hydroxylated m-ZrO2(-111) slab with 4.5 bridge-bonded OH per nm² of surface, surface Zr atom (bonded to 6 O, and to N of the adsorbate; 1.3 Å below the adsorbate-free surface's top heavy atom) beside intact adsorbed SiH(NMe2)3, coverage 0.75 per nm² | r2SCAN on r2SCAN+rVV10 geometries (remark: a bond of the surface opens) | ground-state QTAIM charge of Zr: 2.65 e | Bader atomic charge q(Zr) in the core-hole final state, hole charge counted: 2.67 e
hydroxylated α-Al2O3(0001), with 15.3 bridging OH per nm², Zr atom (in Cl2Zr; bonded to 2 Cl, and to 3 O of the surface) of the adsorbed product of the step O-H* + O-ZrCl3* → (O)2ZrCl2* + HCl (earlier: ZrCl4 binds at O-H and loses Cl as HCl), coverage 0.73 per nm² | r2SCAN on r2SCAN+rVV10 geometries (remark: the product may have lower forms) | ground-state QTAIM charge of Zr: 2.54 e | Bader atomic charge q(Zr) in the core-hole final state, hole charge counted: 2.55 e | core-hole-induced increase in the adsorbate's Bader electron count (overestimates CT): 0.62